At the r²SCAN+D3(BJ) level, lanthanum yttrium scandium oxide (La2YScO6) (R3) (remark: doubtful) shows a mean electron effective mass of 1.73 m_e.

At the PBEsol+DMFT level, VNbGaCrO8 (Cm) shows a largest lasting moment of a d shell in the paramagnet of 2.913 μB and a largest instantaneous moment of a d shell of 3.062 μB.

According to r²SCAN+D3(BJ), Cs2GeCl5Br (I4mm) (-0.8% uniaxial strain along [110]) has a calculated smallest direct gap of 2.347 eV.

At the r²SCAN+SOC level, the V-In compound V2In (I4/mmm) (-3% biaxial strain in the (001) plane, other dimensions held) shows a density of states within about 0.2 eV of the Fermi level of 0.592 states/eV per atom, a mean Fermi velocity of 4.008 10⁵ m/s, an energy relative to the unstrained cell of 34.89 meV/atom and a mean in-plane stress, positive in tension of -12.62 GPa.

At the DFT (LDA) level, Ni4Pt2PdCoGe2Si2 (I4mm) shows a formation energy of -0.53 eV/atom.

According to r²SCAN+D3(BJ), ZrTiSe2Te2 (P3m1) (-0.5% uniaxial strain along [11-20]) has a lowest optical phonon at the zone centre (negative if imaginary) of 24.32 cm⁻¹.

At the PET-MAD-S 1.6 (machine-learned potential) level, ZrNbCSn (P-3m1) shows an elastic constant C44 of 85.79 GPa, a Poisson's ratio (Hill average) of 0.238, a longitudinal speed of sound in a polycrystal of 5.297 km/s, a transverse speed of sound in a polycrystal of 3.104 km/s and an elastic Debye temperature of 398.0 K.

According to DFT (r2SCAN), thallium aluminum sulfide (TlAlS2) (C2/c) has a density of 4.779 g/cm³, a mean distance to the nearest neighbour of 2.457 Å, a lattice constant a of 9.893 Å, a lattice constant b of 8.561 Å, a lattice constant c of 5.974 Å and a β of the conventional cell of 125.7 °.

At the DFT (r2SCAN) level, the Zr-Ti-Cu compound ZrTi3Cu4 (P4mm) (remark: doubtful) shows an electron-phonon coupling constant λ of 0.343.

According to DFT (r2SCAN), KGeP (R3m) has a density of 3.132 g/cm³, a mean distance to the nearest neighbour of 2.718 Å, a lattice constant a of 3.734 Å, a lattice constant c of 18.80 Å and a mean distance from the K site to its 14 nearest neighbours of 3.565 Å.

According to DFT (r2SCAN), Ba2BiSbO6 (C2/m) (+3% uniaxial strain along [100]) has a static dielectric constant of 35.6.

According to DFT (r2SCAN), yttrium silver silicide (Y2AgSi) (Fm-3m) has a bulk modulus of 79 GPa.

According to hybrid DFT (HSE06), molybdenum tungsten nitride (Mo3WN2) (Pmm2) has a lowest optical phonon at the zone centre (negative if imaginary) of 138.1 cm⁻¹.

According to TPSSh, Mg8SeSTe6 (Pm) has an energy of mixing from Mg4STe3 and Mg4SeTe3 in the Pmn21 structure of 0.773 meV/atom.

According to rVV10, PbPtS2Se (C2/m) has a density of 6.902 g/cm³, a mean distance to the nearest neighbour of 2.475 Å, a lattice constant a of 15.63 Å, a lattice constant b of 3.745 Å, a lattice constant c of 9.510 Å and a β of the conventional cell of 109.5 °.

According to DFT (r2SCAN), lanthanum oxide (La4O) (Pm-3m) (-1.6% biaxial strain in the (110) plane) has a lowest optical phonon at the zone centre (negative if imaginary) of 67.04 cm⁻¹.

According to DFT-PBEsol, SnZn2GeP4 (I-4) has a volume of 21.0 Å³/atom.

According to r²SCAN+SOC, PtWS3Se (P3m1) has a density of states within about 0.2 eV of the Fermi level of 0.155 states/eV per atom.

At the DFT-PBEsol level, sodium lithium antimonide (NaLi2Sb) (R3m) shows a formation energy of -0.51 eV/atom.

According to DFT (r2SCAN), L12 Pt3Fe (+3% uniaxial strain along [110]) (remark: not the ground state) has a calculated band gap of 0.00 eV.

According to HISS, L12 Ru3Nb (+2% uniaxial strain along [001]) has a lowest optical phonon at the zone centre (negative if imaginary) of 125.4 cm⁻¹.

According to r²SCANh+SOC, TiAs2S6 (R3) has a calculated band gap of 2.11 eV.

According to hybrid DFT (HSE06), sodium silver fluoride (Na2AgF3) (Immm) has a calculated band gap of 3.34 eV.

At the DFT (r2SCAN) level, Hg4MgSTe4 (I-4m2) (at 3 GPa) (remark: without LO-TO splitting) shows a highest zone-center phonon frequency of 290 cm-1.

At the DFT (LDA) level, magnesium telluride (MgTe) (F-43m) (-1.2% uniaxial strain along [001]) shows an energy relative to the unstrained cell of 0.292 meV/atom and a uniaxial stress, positive in tension of -0.234 GPa.

At the hybrid DFT (HSE06) level, scandium indium aluminum nitride (Sc2InAl3N6) (Pm) shows a formation energy of -1.20 eV/atom.

According to DFT-PBEsol, silver indium bismuth antimonide (Ag4InBi3Sb4) (Pm) (remark: without LO-TO splitting) has a highest zone-center phonon frequency of 149 cm-1.

According to WC, the Co-Sn compound CoSn2 (Fm-3m) (-0.5% biaxial strain in the (001) plane) has a calculated band gap of 0.00 eV.

At the DFT (r2SCAN) level, SiSn (Pmma) (at 2 GPa) shows a lattice constant a of 4.139 Å, a lattice constant b of 4.216 Å, a lattice constant c of 5.998 Å, a density of 4.658 g/cm³, a mean distance to the nearest neighbour of 2.495 Å and a shortest distance from Si to its first shell of neighbours of 2.415 Å.

According to hybrid DFT (HSE06), LiNbO3-type TiMgO3 (+2% biaxial strain in the (10-10) plane) has a calculated smallest direct gap of 5.294 eV, an energy relative to the unstrained cell of 7.464 meV/atom and a mean in-plane stress, positive in tension of 5.941 GPa. Measurements on unstrained TiMgO3 (R-3) find a band gap of 3.7 eV (298 K).

At the DFT-PBEsol level, zinc-blende MgSe (F-43m) (+1.5% biaxial strain in the (001) plane) (remark: without LO-TO splitting) shows a highest zone-center phonon frequency of 269 cm-1.

At the r²SCAN+D3(BJ) level, GaIn3Te4I4 (P1) shows a mean electron effective mass of 0.40 m_e.